formula & space group & system & functional & remark & ΔHf [eV/atom] \\
\hline
monoclinic Sn2Ni4SeS5 & Cm, monoclinic & - & DFT (LDA) & doubtful: it includes the strain energy of another functional's geometry & -0.53 \\
ZrMo2SiC4 & P3m1 & - & AM05 & doubtful: it includes the strain energy of another functional's geometry & 0.13 \\
Bi3SbO6 & Pc & - & SevenNet-0 (machine-learned potential) & - & -1.27 \\
monoclinic BeZn2CdSeTe3 & Cm, monoclinic & - & BLYP & doubtful: it includes the strain energy of another functional's geometry & -0.50 \\
tetragonal CaAu4Cd2 & I4/mmm, tetragonal & - & DFT-r2SCAN & - & -0.49 \\
SrAu8Ag3 & Cm & - & AM05 & doubtful: it includes the strain energy of another functional's geometry & -0.15 \\
monoclinic YLu3Si4 & Cm, monoclinic & - & DFT-r2SCAN & - & -0.87 \\
Y2LuAu5 & Amm2 & - & OFR2 & - & -0.84 \\
monoclinic ZrS2Br2 & C2/m, monoclinic & freestanding sheet, thickness 1 layer & SevenNet-0+D3(BJ) (machine-learned potential) & - & -1.30 \\
tetragonal LiAlS2 (lithium aluminum disulfide) & I-42d, tetragonal & - & DFT-PBEsol & - & -1.28 \\
Ba3Ni2O6 & I4/mmm & - & DFT-r2SCAN & - & -2.05 \\
Fe2PtPdNi2 & P4/mmm & - & r2SCAN+rVV10 & - & -0.09 \\